Calculated properties

r²SCAN run on BaRhPd2Ga4 (space group R-3m) finished: unscreened plasma energy of free electrons = 4.60 eV, least unscreened plasma energy over polarisations = 2.37 eV, lowest plasmon = 12.24 eV, plasmonic quality −ε1/ε2 at 633 nm = 0.28, sunlight absorbed by an opaque piece = 44 %, daylight through a 10 nm film = 39 %
r²SCAN+rVV10 run on PuICl (space group P3m1) finished: wavelength (dip in reflectance) = 540 nm, reflectance (dip in reflectance) = 10 %